We ran a learned potential, harmonic, on a structure that the potential relaxed and DFT didn't on SrMg₃In in P4/nmm and found that its frequency of the softest zone-centre optic mode with a machine-learning interatomic potential (negative when imaginary) is 58 1/cm, its highest Γ-point phonon frequency without LO-TO splitting (machine-learning potential) is 248 1/cm, its lowest phonon frequency at cell-doubling wavevectors from a machine-learning potential (negative if imaginary) is 33 1/cm, its imaginary soft-mode frequency from an ML potential (most negative value, 0 if none) is 0 1/cm, its highest phonon wavenumber calculated with a machine-learning force field is 260 1/cm and its first moment of the normalised phonon DOS from a machine-learned potential is 142 1/cm.
When InZr₂SiN₅ in P2₁/m is calculated with r2SCAN, the magnetic moment is 0.0 μB/atom.
When GdBi₃O₆ in I-42m is calculated with r²SCAN+rVV10, the V/N is 17 Å³/atom.
We ran r2SCAN on Sr₃SnOS₄ in Pnma and found that its density is 3.71 g/cm³, its energy relative to competing phases is 140 meV/atom and its cohesive energy is 4.50 eV per atom.